Simulation summary

At the r²SCAN level, Ru substituting for Si at the Σ9 (221)[1-10] symmetric tilt grain boundary in fluorite CoSi2 (one solute atom per 1.27 nm²) (remark: not checked against measurements; the solute relaxes over 1 Å off that site) shows a segregation energy at the most stable site, relative to a substitutional site in bulk CoSi2 (negative = favorable segregation) of -1.21 eV.